Zn$_4$MnSe$_4$Te in I$\bar{4}$; HSE06; calculated band gap 2.11 eV
Nb$_3$VO$_{10}$ in P1; AK13; calculated band gap 2.28 eV
CIN in P4/nmm, on the lattice of CBrN; r²SCAN+rVV10; calculated band gap 3.92 eV
Sn$_4$SSe$_6$Te in P3m1; rVV10; calculated band gap 0.00 eV